Calculated properties

Compound  Symmetry  Case  Theory  Remark  Result
MnTiF6  Fm-3m  neutral Ti vacancy, 32-atom cell  PBEsol  -  total spin moment per cell 16 μB; largest local magnetic moment (spin contribution) 4.085 μB
O8 V2 Zn3  Cmce, no. 64  Ag incorporated on the vanadium sublattice, 1 in 4  PBEsol  doubtful: the moment doesn't fit the electron count, so bands are partly filled on this k-mesh  total spin moment per cell 3.849 μB; largest local magnetic moment (spin contribution) 0.704 μB
davemaoite (CaSiO3)  Pm-3m, no. 221  Mo incorporated on the Si sublattice, 1 in 8  r2SCAN  -  total spin moment per cell 2 μB
Al1 Ga1 Mg1 O4  Cm, no. 8  Pb incorporated on the Al sublattice (6-fold site), 1 in 8  r2SCAN  -  total spin moment per cell 1 μB; largest local magnetic moment (spin contribution) 0.188 μB
Be1 P2  C2/c, no. 15  Mg incorporated on the P sublattice (site 2 of 5), 1 in 32  r2SCAN  -  total spin moment per cell 0.999 μB; largest local magnetic moment (spin contribution) 0.082 μB
Mg1 Pb3 S6 Sn2  P3m1, no. 156  Cl incorporated on the S sublattice (site 6 of 6), 1 in 18  r2SCAN+rVV10  doubtful: the moment doesn't fit the electron count, so bands are partly filled on this k-mesh  total spin moment per cell 0.625 μB; largest local magnetic moment (spin contribution) 0.029 μB
Ag1 Bi1 Cr2 O8  I-4, no. 82  vanadium incorporated on the Cr sublattice (site 1 of 2), 1 in 8  r2SCAN  -  total spin moment per cell 1 μB; largest local magnetic moment (spin contribution) 0.163 μB
Ca2 I1 K1 O6  R3, no. 146  Sr incorporated on the K sublattice, 1 in 4  r2SCAN+D3(BJ)  doubtful  total spin moment per cell 0.481 μB; largest local magnetic moment (spin contribution) 0.024 μB
Al2 B2 Ca1 O7  R32, no. 155  Zn incorporated on the Al sublattice, 1 in 8  r2SCAN  -  total spin moment per cell 1 μB; largest local magnetic moment (spin contribution) 0.381 μB
La3NiInSbS6  P1  middle pair  PBEsol  not the ground state  total spin moment per cell 4 μB; largest local magnetic moment (spin contribution) 1.081 μB
Mg3 O8 V2  Cmce, no. 64  Pt incorporated on the vanadium sublattice, 1 in 4  MN15-L  -  total spin moment per cell 1 μB; largest local magnetic moment (spin contribution) 0.439 μB
Cu1 O8 P2 Sr2  C2/m, no. 12  Si incorporated on the P sublattice, 1 in 4  PBEsol  not the ground state  total spin moment per cell 1 μB; largest local magnetic moment (spin contribution) 0.293 μB
Ba3 Mn2 O9 W1  P-3m1, no. 164  Pt incorporated on the Mn sublattice, 1 in 4  r2SCAN  -  total spin moment per cell 13 μB; largest local magnetic moment (spin contribution) 4.055 μB
K2NiF4-type Ca2SiO4  -  Er incorporated on the Ca sublattice, 1 in 10  PBEsol  -  total spin moment per cell 2.031 μB; largest local magnetic moment (spin contribution) 2.198 μB
Ge1 K3 Se3  C2/m, no. 12  Ga incorporated on the Ge sublattice, 1 in 4  r2SCAN+rVV10  doubtful  total spin moment per cell 0.500 μB; largest local magnetic moment (spin contribution) 0.063 μB
Cl2 O4 Sr1  -  neutral Sr monovacancy in a sheet, 28-atom cell  WC  -  total spin moment per cell 2 μB; largest local magnetic moment (spin contribution) 0.102 μB
Ga6 In1 P7  P1, no. 1  neutral Ga monovacancy (site 2 of 3), 28-atom cell  LDA  doubtful  total spin moment per cell 0.435 μB; largest local magnetic moment (spin contribution) 0.325 μB
Cu2MnGeS4  I-42m  Cd substituting for Cu, 1 in 8  r2SCAN  -  total spin moment per cell 19.01 μB; largest local magnetic moment (spin contribution) 4.232 μB
W2MoS5Te  P3m1  neutral Mo vacancy, 36-atom cell  r2SCAN+D3(BJ)  doubtful: the moment doesn't fit the electron count, so bands are partly filled on this k-mesh  total spin moment per cell 2.75 μB; largest local magnetic moment (spin contribution) 0.276 μB
Ca1 S5 Sn2  Pmmn, no. 59  neutral Ca monovacancy, 32-atom cell  PBEsol+D3(BJ)  -  total spin moment per cell 2 μB; largest local magnetic moment (spin contribution) 0.457 μB
Mg4IrPtSn2  P-6m2  Mn substituting for Ir, 1 in 4  r2SCAN  doubtful  total spin moment per cell 2.819 μB
δ-AuSn  -  Re incorporated on the Sn sublattice, 1 in 16  HISS  doubtful  total spin moment per cell 4.946 μB
AlNbO4  P2/c  Mg substituting for Al, 1 in 8  r2SCAN+rVV10  -  total spin moment per cell 0.970 μB; largest local magnetic moment (spin contribution) 0.060 μB
Bi2 Mn1 Ni1 O6  P21/c, no. 14  Sb incorporated on the Bi sublattice, 1 in 8  BEEF-vdW  -  total spin moment per cell 20 μB; largest local magnetic moment (spin contribution) 2.815 μB